We ran GGA-PBEsol on AlCu4Ni2 [R3m, no. 160] and found that its lattice parameter a is 2.561 Å, its c is 42.35 Å, its ρ is 8.256 g/cm^3, its mean nearest-neighbor separation is 2.482 Å, its shortest Al–X distance (X in the first shell) is 2.432 Å and its longest Al bond length in the first coordination shell is 2.567 Å. When Sc4CuO7 [C2/m] is calculated with HSE06, the enthalpy of formation is -3.01 eV/atom. When Ag3GaTe4 [I-42m] is calculated with r2SCAN+D3(BJ)-ATM, the enthalpy of formation is -0.12 eV/atom. When L12 Cu3Ag [Pm-3m] is calculated with PET-OMat-S (machine-learned potential), the cell volume per atom is 13.3 A^3/atom. When SbAs3Te6 [P2_1/m, no. 11] is calculated with r2SCAN0, the theoretical direct gap Eg,dir is 1.529 eV. We ran GGA-PBEsol on Ca2La3YO8 [Amm2] and found that its cell volume per atom is 15.5 A^3/atom. When MnHfC [P-62m, no. 189] is calculated with HSE06, the DOS within ~0.2 eV of EF is 0.151 states/eV per atom. We ran r²SCAN on AgAu4La [F-43m, no. 216] and found that its bulk modulus is 115 GPa. We ran HSE06 on cubic calcium fluoride ((110) biaxial strain, ε∥ = +3%, ε⊥ = 0) and found that its me* is 0.55 m0. We ran r2SCAN+rVV10 on Sr5Mn5O13 [P4/m] (remark: not the ground state) and found that its DOS within ~0.4 eV of EF is 0.074 states/eV per atom, its degree of spin polarisation around EF is 99.97 % and its largest atomic spin magnetic moment is 3.318 μB. When Ge3Si4C5 [P3m1, no. 156] is calculated with HSE06, the DOS within ~0.4 eV of EF is 0.124 states/eV per atom. We ran SOGGA11 on strontium orthovanadate [C2, no. 5] ((001) biaxial strain, ε∥ = +1.6%, ε⊥ = 0) and found that its theoretical direct gap Eg,dir is 3.932 eV. As measured, unstrained Sr3V2O8 (rhombohedral, R-3m) has an optical gap of 3.85 eV (fundamental absorption boundary, optical absorption).